Calculated properties

With r²SCAN, we obtain for a Zn atom (with a share of the trapped electrons; neighbours O at 1.95, 1.97 and 2.01 Å; nearest metal In at 2.65 Å; 4.96 Å from the defect) at interstitial H (charge -1; as a hydroxyl; nearest metals Zn at 2.3 Å, In at 2.5 Å, In at 2.6 Å, In at 2.8 Å and In at 2.8 Å) in amorphous In-Zn-O with In:Zn = 1:1 (remark: such values missed their lab check; a learned potential made the glass; metals trap two of the electrons, and in HSE06 such forms are almost never as stable as charge +1; includes a lasting rearrangement of the glass) a zinc-67 quadrupolar coupling C_Q of -14.1 MHz and a η_Q of 0.67.
Calculations on the reaction HfCp(NMe2)3 → C11H22HfN3* + H* (by C-H scission; HfCp(NMe2)3 = (cyclopentadienyl)tris(dimethylamido)hafnium) at a full inhibitor layer of HCOOH (bound by HCOOH → CHO2* + ½ H2; 7.6 per nm²), less one molecule per cell, on bare Ru(0001) (1.57 nm² cell, gas at 10 Pa) with transition-state theory on rev-vdW-DF2//r2SCAN+rVV10 (remark: not checked against measurements; a product has no bond to the surface, and might desorb; an unconfirmed saddle; the inhibitors move aside, over an unknown barrier; with estimated vibrations) yield a log10(k_rev/s⁻¹) at 250 °C of 11.6.
Calculations on N atom transfer from adsorbed CCN to the Si-terminated NiSi2(111) surface, leaving C2* with harmonic transition-state theory on optB88-vdW//rev-vdW-DF2 (remark: the same calculation in rev-vdW-DF2 missed its lab check on barriers; the surface itself rearranges; a much lower path may exist) yield a log10 of the rate constant of the forward reaction in s⁻¹ at 200 °C of -7.9, a log10 of the rate constant of the forward reaction in s⁻¹ at 300 °C of -4.3, a log10 of the rate constant of the forward reaction in s⁻¹ at 400 °C of -1.7 and a log10 of the reverse reaction rate per site in s⁻¹ at unit coverages and 300 °C of 5.6.
With scalar-relativistic MP2, we obtain for an isolated pair of neutral V and Ga atoms (lowest electronic state found, head-on collision, by centre-of-mass energy) (remark: not checked against measurements) an internuclear separation at closest approach for E = 1 eV of 1.907 Å, an internuclear separation at closest approach for E = 30 eV of 1.254 Å, an internuclear separation at closest approach for E = 100 eV of 0.987 Å, an internuclear separation at closest approach for E = 300 eV of 0.745 Å, an internuclear separation at closest approach for E = 1000 eV of 0.528 Å and an internuclear separation at closest approach for E = 3000 eV of 0.3697 Å.
With RPBE//rev-vdW-DF2, we obtain for the H2O adsorbate on the silicon-terminated (111) face of CoSi2 already covered by 16.1 additional silicon atoms per square nanometer (surface cell area 1.12 nm²) (remark: the same calculation in rev-vdW-DF2 missed its lab check on clean surfaces) an adsorption energy ΔE_ads (exothermic negative) of 0.04 eV.
With RPBE//rev-vdW-DF2, we obtain for the reaction H2O* + O* → 2 OH* on Ni/Si-terminated NiSi(111) (remark: a lower minimum lies just before the saddle; the top lies below the separated reactants or products) an E_a relative to separately adsorbed reactants of -0.16 eV.
With HSE06 on r2SCAN geometries, we obtain for an O atom (neighbours In at 2.11 Å (which has 5 O), In at 2.23 Å (6 O), In at 2.25 Å (6 O), In at 2.33 Å (4 O); 3.52 Å from the defect) at an O vacancy (charge +1; the missing O was bonded to 3 In; nearest metals In at 2.1 Å, In at 2.3 Å, In at 2.4 Å, Ga at 3.6 Å and Zn at 3.7 Å) in low-density a-InGaZnO4 (ρ = 5.53 g/cm³) (remark: not checked against measurements; a learned potential made the glass; this form is never the stable one in HSE06) a one-third of the trace of the ¹⁷O hyperfine tensor of -69.0 MHz, a smallest-magnitude principal value of the ¹⁷O hyperfine tensor of -61.4 MHz, a ¹⁷O hyperfine coupling A_yy (intermediate-magnitude principal value) of -61.6 MHz and a principal value of A(¹⁷O) with the largest magnitude of -84.2 MHz.
With HSE06 on r2SCAN geometries, we obtain for GaAs (F-43m) with C on 3.7% of the As sites (8.1×10²⁰ cm⁻³) (periodic array of neutral dopants, at the undoped r2SCAN lattice, no spin-orbit coupling) (remark: not checked against measurements) a L-valley offset from the conduction band edge in the undoped material of 0.405 eV and a change in L-valley energy upon doping, measured from the conduction band edge of 0.169 eV.
Calculations on chromium replacing carbon in 4H-carborundum (space group P63mc, No. 186) (Cr_C at the k site of the 4H polytype, relaxed off-site to a vacancy-interstitial-like geometry, +1 charge state with 3 unpaired electrons, 1×10²⁰ defects cm⁻³, without free-carrier scattering) with PBEsol (partly with r2SCAN force constants) + T-matrix and Boltzmann transport (remark: the same calculation in r2SCAN missed its lab check on dopants that give free carriers; the defect's scattering is probably a little low; leaves out scattering by the defect's spin or reorientation; from a small supercell, whose images affect the defect strongly) yield a mean phonon-defect scattering rate τ⁻¹ at a frequency of 2 THz of 1.3 ns⁻¹, a mean phonon-defect scattering rate τ⁻¹ at a frequency of 3 THz of 26 ns⁻¹, a mean phonon-defect scattering rate τ⁻¹ at a frequency of 4 THz of 160 ns⁻¹, a mean phonon-defect scattering rate τ⁻¹ at a frequency of 6 THz of 160 ns⁻¹, a mean phonon-defect scattering rate τ⁻¹ at a frequency of 8 THz of 200 ns⁻¹ and a mean phonon-defect scattering rate τ⁻¹ at a frequency of 12 THz of 170 ns⁻¹.
With r²SCAN, we obtain for an O atom (neighbours In at 2.05 Å (which has 6 O), In at 2.08 Å (4 O), In at 2.16 Å (6 O); 2.49 Å from the defect) at an O vacancy holding two H (charge +1; as two H on metals; the missing O was bonded to 1 In and 3 Zn; nearest metals In at 1.9 Å, Zn at 2.1 Å, Zn at 2.2 Å, Zn at 2.4 Å and In at 3.3 Å) in amorphous In-Zn-O with In:Zn = 1:3 (remark: a learned potential made the glass; the structure isn't a minimum in HSE06; this form is never the stable one in HSE06) a s-channel spin population in the atom's projector augmented-wave sphere of 0.002 electrons and a p component of the local spin magnetization in the PAW sphere of 0.056 electrons.
Calculations on Zn3/H-Si(111), with one H on every top Si atom (most stable cluster geometry obtained, surface reaction not included) with PBEsol (remark: the same calculation in r2SCAN+rVV10 missed its lab check) yield an average adatom–adatom binding energy per atom of the cluster, isolated-adatom reference (positive = attractive) of 0.25 eV, an adatom detachment energy (one atom, final state an isolated adatom) of 0.55 eV, a ΔE per atom relative to bulk metal of 1.26 eV and a mean adsorption energy per atom relative to free atoms (positive = exothermic) of 0.33 eV.
With optB88-vdW//rev-vdW-DF2, we obtain for the reaction CH2CHO* → CH2CO* + H* on Mo(110) (remark: not checked against measurements) a reaction energy at infinite separation of the adsorbed species of -0.28 eV.
With ωB97M-V//ωB97X-D3(BJ), we obtain for the gas-phase ion-pair formation e⁻ + BCl(OH) → B(OH)⁺ + Cl⁻ + e⁻ (remark: not checked against measurements) a thermodynamic threshold (T = 0 K) of 9.16 eV.
Calculations on an O vacancy plus 2 H near the a-SiO2/a-InGaZnO4 heterointerface, model 2 (within non-crystalline InGaZnO4, 3.2 Å from interface no. 1) with HSE06 (remark: one site in one model; the passivant doesn't stay bonded at the defect; the defect moves or rebonds away from this site; an unsure charge correction; its depth differs with its charge; not checked against measurements) yield a BE (positive if bound) vs. 2 separate interstitial H 5.0 Å into a-InGaZnO4, E_F set at the a-InGaZnO4 CBM of 0.51 eV.
With HISS, we obtain for a Si vacancy near the interface of SiO2 on the (0001) and (000-1) faces of 4H-SiC (3.8 Å into the 4H-SiC from interface 2, the C face, (000-1), of 4H-SiC against SiO2, at a site bonded to 4 C, Fermi level at the VBM of 4H-SiC, against Si) (remark: one site in one model; not checked against measurements) a defect formation energy E_f for q = -1 of 9.94 eV, a defect formation energy E_f for q = -2 of 12.81 eV, a defect formation energy E_f for q = -3 of 16.19 eV and a defect formation energy E_f for q = -4 of 20.13 eV.
With r²SCAN, we obtain for an oxygen vacancy defect in α-stannous oxide (space group P4/nmm, No. 129) (charge state +2) an average partial charge from Bader analysis of 3 oxygen atoms 2.4 Å away from the defect center of -1.31 e, an average partial charge from Bader analysis of 4 tin atoms 2.4 Å away from the defect center of 1.26 e, a QTAIM charge of a single O atom 2.5 Å away from the defect centre of -1.32 e, an average partial charge from Bader analysis of 2 oxygen atoms 3.8 Å away from the defect center of -1.31 e, an average partial charge from Bader analysis of 2 oxygen atoms 3.9 Å away from the defect center of -1.31 e and an average partial charge from Bader analysis of 4 tin atoms 4.3 Å away from the defect center of 1.33 e.
With r²SCAN, we obtain for the complex formed by two interstitial oxygen atoms in cubic Al (aluminium) (space group Fm-3m, No. 225) (108-site cell, d(O–O) = 2.68 Å, 1 host neighbor in common, CN(O–Al) = 4 for each) a change in total relaxation volume on association of the two defects of -0.6 Å³, a maximum host-atom displacement of 0.27 Å, an O Bader charge of -1.85 e and a shortest oxygen-aluminum distance of 1.84 Å.
With r2SCAN+rVV10, we obtain for vacancy-compensated Ba-doped Pca2₁ ZrO2, Ba on 3.12% of cation sites and vacancies on 1.56% of O sites (Zr31BaO63 SQS (one configuration), (001) film strained biaxially by -1%, collective polarization reversal with role reversal of polar and spacer layers) a mean anion shift relative to the cation sublattice of 0.555 Å and a Z* of an anion averaged over its travel of -2.01 e.
With transition-state theory on optB88-vdW//r2SCAN+rVV10, we obtain for MoCl5 adsorbed on a full inhibitor layer of trichloro(propyl)silane (bound by Si(nPr)Cl3 + H* → SiC3H7Cl2* + HCl; 2.7 per nm²), less one molecule per cell, on amorphous Al2O3 surface with an OH density of 7.2 nm⁻² (supercell area 1.11 nm², p_gas = 10 Pa) (remark: not checked against measurements; one patch of a glass that a learned potential made; the slab has a lower form; with estimated vibrations) a log10 of the equilibrium fractional coverage of the molecular (non-dissociated) precursor state at 400 °C, ignoring its reactions of -3.6.
With ωB97M(2)//PBE0-D3(BJ), we obtain for the gas-phase reaction Ni(CO)3(NH3) → Ni(CO)2(NH3) + CO (remark: this method missed its lab check) a BDE at 298 K of 138.4 kJ/mol.
Calculations on the reaction RuCpEt(CO)2 → Ru(C5H5)Et(CO)* + CO (RuCpEt(CO)2 = dicarbonyl(cyclopentadienyl)(ethyl)ruthenium) at a full inhibitor layer of (dimethylamino)trimethylsilane (bound by SiMe3(NMe2) + H* → SiC3H9* + C2H7N; 2.8 per nm²) on amorphous SiO2 with 4.1 OH per nm² (1.45 nm² cell, gas at 10 Pa) with transition-state theory on optB88-vdW//r2SCAN+rVV10 (remark: not checked against measurements; from a constrained structure, not a true saddle; one patch of a glass that a learned potential made; the slab has a lower form; with estimated vibrations) yield a log10(k/s⁻¹) from the adsorbed state at 250 °C of -31.8.
With PBEsol, we obtain for Ga,Nb-codoped polar orthorhombic Hf0.5Zr0.5O2 (Pca2₁) with 12.5% Ga and 12.5% Nb on the cation sites (stress-free cell, one SQS of composition Hf12Zr12Ga4Nb4O64, uniform +P to -P reversal, polar ↔ spacer layers) (remark: not checked against measurements) an E_reversed − E_initial (dopants fixed in place) of 11.6 meV per formula unit and a ferroelectric polarization P_s along c, half of the total reversal 2P_s of 43.9 μC cm⁻².
With r2SCAN+rVV10, we obtain for Gd-substituted AlN in the layered hexagonal phase, kept flat, with Gd at 16.7% cation-site occupancy (in-plane lattice fixed to that of wurtzite (0001) at -1% biaxial strain, one Al40Gd8N48 special quasirandom structure) an effective coordination of Al atoms of 3.3, a mean bond distance of Al to its bonded neighbours of 1.818 Å, an effective coordination of Gd atoms of 4.1, a mean bond distance of Gd to its bonded neighbours of 2.196 Å, an effective coordination of N atoms of 3.0 and a mean bond distance of N to its bonded neighbours of 1.827 Å.
Calculations on the third intermediate in the aqueous cleavage of the Si-O bond of Si(NHSiH3)(OSiH3)(OH)-OSiH3 (a cluster model of silicon oxynitride) by acid hydrolysis with H3O⁺ (3 further explicit waters, etchant at 1 mol/L, associative path; at this point: adduct) with ωB97M-V/SMD//B3LYP-D4 yield a WBI(Si–O_leaving) of 0.39, an IAO charge on the central Si atom of 1.85 e and an IAO charge q(O) of the leaving atom of -0.84 e.